Compound, Symmetry, Case, Theory, Dilute heat of solution of Ru [eV], Enthalpy of solution of Ru at saturation [eV], Ru impurity relaxation volume Ω_rel [Å3]
Hf5ZrN5, C2/m, dilute Ru solute, r2SCAN, 2.02, 3.37, -4.9